Calculated properties

Cd2MgSeTe2 (P3m1) | HSE12 | calculated widest gap near the Fermi level 1.676 eV | calculated gap between filled and empty levels 1.676 eV
Al2GaInN4 (I-42m), neutral vacant In site, periodic cell with 40 atoms | HISS (remark: doubtful) | calculated widest gap near the Fermi level 1.580 eV
ZnTe (P6422), Sc incorporated on the Zn sublattice, site fraction 1/12 | PBEsol | calculated widest gap near the Fermi level 0.683 eV | calculated gap between filled and empty levels 0.000 eV; vs observed: undoped ZnTe (cubic, F-43m): band gap 2.25 eV (300 K)
Zr2CaTeO8 (Cmmm) | TASK | calculated widest gap near the Fermi level 3.368 eV | calculated gap between filled and empty levels 3.368 eV